[r²SCAN+rVV10] diamond(100)-(2×1), with one H on each dimer atom, after replacing 15.8 H per nm² by F, 1.01 nm² cell: q_C from Bader analysis before modification, averaged over surface C that will bond to 1 added F = 0.01 e, mean Bader charge of surface C bonded to 1 added F, after modification = 0.65 e, starting mean length of the surviving C–C back bonds at surface C to which 1 added F will be bonded = 1.566 Å, mean bond distance from surface C carrying 1 added F to its back-bonded C neighbours, intact bonds, after modification = 1.566 Å
[DFT (r2SCAN)] single interstitial Ga atom in a-HfO2, charge +1, Fermi level at mid-gap, mean over cells' lowest sites (remark: not checked against measurements; a learned potential made the glass; the glass settled further in some cells): insertion energy relative to bulk Ga = 0.87 eV, solution energy relative to a free Ga atom = -1.97 eV
[DFT (r2SCAN)] amorphous mixed oxide of indium, gallium and zinc in the atomic proportions 2:1:1, O atom (bonded to 1 In, 2 Ga and 1 Zn; 3.44 Å from the defect) at an O vacancy with one H 3.1 Å away (charge -1; as H on metal; the missing O was bonded to 1 Ga and 2 Zn; the metals nearest to the vacant site are Zn at 1.6 Å, Ga at 1.6 Å, Zn at 2.2 Å, Zn at 2.6 Å and In at 3.3 Å) (remark: not checked against measurements; a learned potential made the glass; the structure isn't a minimum in HSE06; it may ionize in a larger cell; metals trap two of the electrons, and in HSE06 such forms are almost never as stable as charge +1; without the cell's charged background, about 0.2 eV higher per unit of positive charge; with the core hole its sign may differ): initial-state O 1s core-level shift (CLS) from the mean O binding energy in the defect-free film = 0.06 eV, O 1s binding energy shift in the initial-state approximation, relative to the same atom without the defect = -0.12 eV
[DFT (PBEsol)] β-silicon carbide, migration of the S_Si–V_Si pair, path: the lowest for long-range travel, charge 0 (remark: not checked against measurements): migration barrier = 4.49 eV, migration volume ΔVm = ∂Em/∂P = 1.4 Å3, strain derivative of the migration barrier for biaxial strain in the (001) plane (tensile positive), minimum over orientations = -132 meV/%, biaxial strain sensitivity of the activation energy for migration, (001) plane, tension positive, signed maximum over orientations = 192 meV/%, min. dE_m/dε over orientations (uniaxial stress ∥ [110], tensile ε > 0) = -81 meV/%, largest (most positive) strain coefficient of the migration energy among orientations, under uniaxial tension along [110] = 154 meV/%
[HSE06 ΔSCF on r²SCAN+rVV10 geometries] (OH + H)/Si(100)-(2×1) (one pair per dimer, all OH on one side of the row), F atom (in F2S, which has no bond to the surface; bonded to S; one of 2 alike) of reacted SF4 (split into F2S (with no bond to the surface) and 2 × F (on Si)), coverage 0.85 per nm² (remark: not checked against measurements; the surface is metastable, as it has a lower form; other products may be lower; less sure, as electrons probably drifted into a level that the hole pulls down; a charge-transfer final state, so the main line may lie higher): core-level F 1s binding-energy shift relative to F bonded to S in gaseous SF4, a mean over 4 such atoms = -2.29 eV
[HSE06 on r²SCAN+rVV10 geometries] GaN in the NaCl (B1) structure containing 37.5% zinc and 12.5% molybdenum on the metal sites, stress-free, one quasi-random Ga24Zn18Mo6N48 cell (remark: not checked against measurements): ΔEv relative to wurtzite (anion alignment) = -0.42 eV, conduction band edge position relative to the wurtzite conduction band edge, aligned at the anions = 0.77 eV
[PBEsol ΔSCF on r²SCAN+rVV10 geometries] buckled-dimer Si0.5Ge0.5(100)p(2×2) surface without adsorbates, Mo atom (bonded to 2 O and 2 Cl, and to Ge of the surface) of intact adsorbed MoO2Cl2, coverage 0.82 per nm² (remark: its lab check passed, but had no case like this; one random arrangement of the alloy; its calibration, in a metal, may not carry over; at best metastable, as a reacted form is lower; less sure, as electrons probably drifted into a level that the hole pulls down; less sure for a transition metal in a compound): Mo 3d5/2 core-level binding energy (CLBE, from the surface's pre-adsorption vacuum level, aligned to one measured peak) = 235.02 eV
[RPBE] niobium carbide (Fm-3m), in shear on (110) along [1-10], other stresses relaxed (remark: past the first instability in r2SCAN): shear stress (true) at 10.5% applied shear strain = 23.9 GPa, shear stress (true) at 14% applied shear strain = 29.1 GPa, shear stress (true) at 17.5% applied shear strain = 32.1 GPa, shear stress (true) at 21% applied shear strain = 33.0 GPa, shear stress (true) at 24.5% applied shear strain = 32.2 GPa